* CoFe2Ni (P4/mmm, #123), -0.5% isotropic strain within the (100) plane: MEAM (force field) strain energy Es 0.118 meV per atom, average of the two in-plane principal stresses (tension taken as positive) -0.320 GPa
* TeZn, -1% isotropic strain within the (001) plane: PET-OMat-S (machine-learned potential) strain energy Es 0.981 meV per atom, average of the two in-plane principal stresses (tension taken as positive) -0.538 GPa
* GeS, two-dimensional crystal, +0.5% in-plane biaxial strain: SevenNet-0 (machine-learned potential) strain energy Es 0.258 meV per atom, mean normal membrane stress (tension positive) 0.207 N/m
* ordered Ga0.5Al0.5As0.5Sb0.5 (R3m, #160), +3% (0001) biaxial strain, out-of-plane dimension fixed: PET-MAD-S 1.6 (machine-learned potential) strain energy Es 20.02 meV per atom, average of the two in-plane principal stresses (tension taken as positive) 3.887 GPa
* SnSi4C5 (P3m1), -2.4% biaxial strain in the (0001) plane: PET-OMat-S (machine-learned potential) strain energy Es 20.24 meV per atom, average of the two in-plane principal stresses (tension taken as positive) -12.09 GPa
* AlCuTe2 (P3m1, #156), -2% isotropic strain within the (0001) plane: PET-OMAD-S (machine-learned potential) strain energy Es 8.016 meV per atom, average of the two in-plane principal stresses (tension taken as positive) -2.362 GPa
* wurtzite AlAs, +3% isotropic strain within the (0001) plane: PBE+D3(BJ) strain energy Es 19.61 meV per atom, average of the two in-plane principal stresses (tension taken as positive) 4.430 GPa
* Al2PAs (P3m1), -3% uniaxial strain along [0001], other dimensions held: GGA-PBEsol strain energy Es 10.24 meV per atom, longitudinal stress in uniaxial tension (+) or compression (−) -4.999 GPa
* ordered In0.25Ga0.5Al0.25P (Pm, #6), +1.5% isotropic strain within the (010) plane: CHGNet 0.3.0 (machine-learned potential) strain energy Es 2.405 meV per atom, average of the two in-plane principal stresses (tension taken as positive) 1.247 GPa
* MoNbS8W2 (P3m1, #156), +1% isotropic strain within the (0001) plane: PBE+D3(BJ) strain energy Es 2.818 meV per atom, average of the two in-plane principal stresses (tension taken as positive) 2.717 GPa
* Co3Pd (R-3m, #166), -2.25% (0001) biaxial strain, out-of-plane dimension fixed: MEAM (force field) strain energy Es 20.55 meV per atom, average of the two in-plane principal stresses (tension taken as positive) -12.87 GPa
* HgMg2SeTe2 (P3m1), +1.2% biaxial strain in the (0001) plane: GGA-PBEsol strain energy Es 1.997 meV per atom, average of the two in-plane principal stresses (tension taken as positive) 0.856 GPa
* ordered Sn0.5Si0.5O2 (Cmmm, #65), +1% isotropic strain within the (001) plane: PBE+D3 strain energy Es 2.284 meV per atom, average of the two in-plane principal stresses (tension taken as positive) 3.592 GPa
* Ga2SbAs (P-4m2), -1.5% biaxial strain in the (100) plane: LDA strain energy Es 5.094 meV per atom, average of the two in-plane principal stresses (tension taken as positive) -2.126 GPa
* PtAsF, sheet, +0.75% uniaxial strain in its plane, at right angles to a shortest lattice vector: PET-OMat-S (machine-learned potential) strain energy Es 0.196 meV per atom, uniaxial stress (tension positive) 0.251 N/m
* GeO2 (I-4m2), +2% biaxial strain in the (100) plane: LDA strain energy Es 1.760 meV per atom, average of the two in-plane principal stresses (tension taken as positive) 0.846 GPa
* F3Lu (P-3m1, #164), +2.4% (0001) biaxial strain, out-of-plane dimension fixed: PET-MAD-S 1.6 (machine-learned potential) strain energy Es 10.01 meV per atom, average of the two in-plane principal stresses (tension taken as positive) 4.589 GPa
* MoO12Te3 (R-3, #148), -0.5% isotropic strain within the (0001) plane: GGA-PBE strain energy Es 0.507 meV per atom, average of the two in-plane principal stresses (tension taken as positive) -0.992 GPa
* S4Se4Sn2WZr (C2/m, #12), -0.75% isotropic strain within the (100) plane: r²SCAN strain energy Es 0.770 meV per atom, average of the two in-plane principal stresses (tension taken as positive) -0.543 GPa
* BrCl5Na6 (Cmmm, #65), -1.5% isotropic strain within the (010) plane: GGA-PBE strain energy Es 2.364 meV per atom, average of the two in-plane principal stresses (tension taken as positive) -0.886 GPa
* 2H-CSi (P6_3mc, #186), +2% (11-20) biaxial strain, out-of-plane dimension fixed: GGA-PBEsol strain energy Es 13.47 meV per atom, average of the two in-plane principal stresses (tension taken as positive) 10.79 GPa
* GaAlO3 (R-3), -2% uniaxial strain along [11-20]: MACE-MPA-0 (machine-learned potential) strain energy Es 3.729 meV per atom, longitudinal stress in uniaxial tension (+) or compression (−) -6.356 GPa
* ordered Sn0.5Ge0.5O2 (P2/c, #13), +2% (001) biaxial strain, out-of-plane dimension fixed: rigid-ion Morse (force field) strain energy Es 13.64 meV per atom, average of the two in-plane principal stresses (tension taken as positive) 9.817 GPa
* Ruddlesden-Popper O4Sr2Zr, +0.5% axial strain in the [110] direction: rigid-ion Morse (force field) strain energy Es 0.181 meV per atom, longitudinal stress in uniaxial tension (+) or compression (−) 0.739 GPa